Computed values

With transition-state theory on ωB97M-V//r²SCAN+rVV10 with a CCSD(T) cluster correction, we obtain for the etch step (*O)2(*SiH)SiH + HCl(g) → (*O)2SiHCl + *SiH2 (HCl breaking the Si-Si dimer bond; O inserted in two of its back bonds) on Si(100)-(2×1), with one H on each dimer atom (1.18 nm² cell) (remark: r2SCAN+rVV10 missed its lab check on barriers) a log10 of the reaction rate per free site (s⁻¹) from the gas at 1 Torr and 25 °C of -20.0, a log10 of the reaction rate per free site (s⁻¹) from the gas at 1 Torr and 250 °C of -10.1, a log10 of the reaction rate per free site (s⁻¹) from the gas at 1 Torr and 600 °C of -4.7 and a log10 of the surface reaction rate constant in s⁻¹ at 25 °C, from the adsorbed state of -12.8.
With transition-state theory on rev-vdW-DF2//r²SCAN+rVV10, we obtain for the ligand transfer F* + NbCl5 → Cl* + NbFCl4, which hands Cl to a top Hf atom (originally bonded to 5 F and 3 O) on F-covered monoclinic HfO₂(-111), 18.3 F atoms/nm² (1.31 nm² slab cell) (remark: r2SCAN+rVV10 missed its lab check on barriers; a higher saddle may lie on the way; the products lie above the transition state; the starting site has a lower form; the surface is metastable, as it has a lower form) a log10 of the reaction rate per free site (s⁻¹) from the gas at 1 Torr and 150 °C of -4.4, a log10 of the reaction rate per free site (s⁻¹) from the gas at 1 Torr and 250 °C of -3.7, a log10 of the reaction rate per free site (s⁻¹) from the gas at 1 Torr and 350 °C of -3.2, a log10 of the surface reaction rate constant in s⁻¹ at 150 °C, from the adsorbed state of 3.3, a log10 of the surface reaction rate constant in s⁻¹ at 250 °C, from the adsorbed state of 5.0 and a log10 of the surface reaction rate constant in s⁻¹ at 350 °C, from the adsorbed state of 6.1.
Calculations on the ligand transfer F* + SOCl2 → Cl* + SOFCl, which hands Cl to a top Si atom (originally bonded to 3 O and 1 F) on α-cristobalite SiO₂(101) with an F coverage of 4.9 nm⁻² (1.63 nm² slab cell) with transition-state theory on r²SCAN+rVV10 (remark: this method missed its lab check on barriers) yield a log10 of the reaction rate per free site (s⁻¹) from the gas at 1 Torr and 150 °C of -23.6, a log10 of the reaction rate per free site (s⁻¹) from the gas at 1 Torr and 250 °C of -18.9, a log10 of the reaction rate per free site (s⁻¹) from the gas at 1 Torr and 350 °C of -15.7, a log10 of the surface reaction rate constant in s⁻¹ at 150 °C, from the adsorbed state of -16.0, a log10 of the surface reaction rate constant in s⁻¹ at 250 °C, from the adsorbed state of -10.7 and a log10 of the surface reaction rate constant in s⁻¹ at 350 °C, from the adsorbed state of -7.1.
Calculations on the reaction H(g) + Cl* → HCl(g) (abstraction by a radical) at a surface Ge atom on (111) face of germanium capped with chlorine atoms (in-plane supercell area 1.25 nm²) with transition-state theory on RPBE//r²SCAN+rVV10 (remark: r2SCAN+rVV10 missed its lab check on barriers) yield a log10 of the reaction rate per free site in s⁻¹ from the gas at 1 Torr and 300 °C of 5.1, a log10 of the reaction rate per free site in s⁻¹ from the gas at 1 Torr and 400 °C of 5.3 and a log10 of the reaction rate per free site in s⁻¹ from the gas at 1 Torr and 500 °C of 5.4.
Calculations on the etch step (*N)2(*NH)Si(NH2) + HF(g) → (*N)2(*NH)SiF + NH3(g) (HF replacing NH2) on amorphous Si3N4 with 4.3 NH2 and 4.3 NH per nm² (at the Si that starts bonded to N at 1.71, N at 1.71, N at 1.81 and N at 1.85 Å, whose 1.71 Å bond breaks, 1.16 nm² cell) with transition-state theory on HSE06-D3(BJ)//r²SCAN+rVV10 (remark: r2SCAN+rVV10 missed its lab check on barriers; its edge-sharing tetrahedra may be unusually reactive; one patch of a glass that a learned potential made; one site of one small amorphous model; other bonds change too; the surface is metastable, as it has a lower form) yield a log10 of the reaction rate per free site in s⁻¹ from the gas phase at 1 Torr and 25 °C of -3.1, a log10 of the reaction rate per free site in s⁻¹ from the gas phase at 1 Torr and 250 °C of -0.9 and a log10 of the reaction rate per free site in s⁻¹ from the gas phase at 1 Torr and 600 °C of 0.2.
With transition-state theory on RPBE//r²SCAN+rVV10, we obtain for the reaction SiCl2(g) + Cl* → SiCl3* (insertion in a surface bond) at a surface Si atom on Cl-passivated Si₀.₇₅Ge₀.₂₅(001)-(2×1) strained to the Si lattice constant (−1.0%) (in-plane supercell area 2.36 nm²) (remark: not checked against measurements; one random arrangement of the alloy) a log10 of the reaction rate per free site in s⁻¹ from the gas at 1 Torr and 400 °C of -6.7, a log10 of the reaction rate per free site in s⁻¹ from the gas at 1 Torr and 600 °C of -4.8, a log10 of the reaction rate per free site in s⁻¹ from the gas at 1 Torr and 800 °C of -3.6 and a log10 of the reaction rate per free site in s⁻¹ from the gas at 1 Torr and 1000 °C of -2.8.
With transition-state theory on rev-vdW-DF2//r²SCAN+rVV10, we obtain for the reaction SiH3Cl(g) → SiH3* + Cl* (dissociative adsorption) at neighbouring atoms of two dimers in one row (bare Ge and bare Ge) on Si(001)-(2×1):H surface, apart from the reacting sites (in-plane supercell area 2.36 nm²) (remark: r2SCAN+rVV10 missed its lab check on barriers) a log10 of the reaction rate per free site in s⁻¹ from the gas at 1 Torr and 400 °C of 4.4, a log10 of the reaction rate per free site in s⁻¹ from the gas at 1 Torr and 600 °C of 3.9, a log10 of the reaction rate per free site in s⁻¹ from the gas at 1 Torr and 800 °C of 3.6, a log10 of the reaction rate per free site in s⁻¹ from the gas at 1 Torr and 1000 °C of 3.4, a log10 of the surface reaction rate constant in s⁻¹, starting from the adsorbed state, at 400 °C of 11.0 and a log10 of the surface reaction rate constant in s⁻¹, starting from the adsorbed state, at 600 °C of 11.1.
Calculations on the reaction SiH4(g) → SiH3* + H* (dissociative adsorption) at the two atoms of one dimer (bare Si and bare Si) on clean Si(001)-2×1 with one Sn atom at the nearest top-layer site of the same type, not bonded to the site (in-plane supercell area 2.36 nm²) with transition-state theory on HSE06-D3(BJ)//r²SCAN+rVV10 (remark: r2SCAN+rVV10 missed its lab check on barriers) yield a log10 of the reaction rate per free site in s⁻¹ from the gas at 1 Torr and 400 °C of 3.9, a log10 of the reaction rate per free site in s⁻¹ from the gas at 1 Torr and 600 °C of 3.7, a log10 of the reaction rate per free site in s⁻¹ from the gas at 1 Torr and 800 °C of 3.6, a log10 of the reaction rate per free site in s⁻¹ from the gas at 1 Torr and 1000 °C of 3.6, a log10 of the surface reaction rate constant in s⁻¹, starting from the adsorbed state, at 400 °C of 10.0 and a log10 of the surface reaction rate constant in s⁻¹, starting from the adsorbed state, at 600 °C of 10.4.
With transition-state theory on rev-vdW-DF2//r²SCAN+rVV10, we obtain for the reaction H2(g) + Cl* → H* + HCl(g) (exchange with a surface group; the two bonds swap partners) at a surface Si atom on chlorine-covered silicon (001)-2×1 surface with a single subsurface phosphorus atom immediately under the reacting site (in-plane supercell area 2.36 nm²) (remark: not checked against measurements) a log10 of the reaction rate per free site in s⁻¹ from the gas at 1 Torr and 400 °C of -10.1, a log10 of the reaction rate per free site in s⁻¹ from the gas at 1 Torr and 600 °C of -6.8, a log10 of the reaction rate per free site in s⁻¹ from the gas at 1 Torr and 800 °C of -4.7 and a log10 of the reaction rate per free site in s⁻¹ from the gas at 1 Torr and 1000 °C of -3.3.